{"compound": "Ag2S3", "space_group": "Fdd2", "system": "(100) slab, t_film = 12.0 Å", "method": "r2SCAN", "E_surf [J m⁻²]": 0.46}
{"compound": "Ni6In2N", "space_group": "Fm-3m", "system": "(111) slab, t_film = 8.7 Å", "method": "PBEsol", "E_surf [J m⁻²]": 1.40}
{"compound": "Zr2PtNi2", "space_group": "P4/mbm", "system": "(100) slab, t_film = 3.4 Å", "method": "MACE-MPA-0 (machine-learned potential)", "E_surf [J m⁻²]": 1.88}
{"compound": "Fe3Al2Si", "space_group": "P6_3/mmc", "system": "(10-10) slab, t_film = 12.4 Å", "method": "PBEsol", "E_surf [J m⁻²]": 2.28}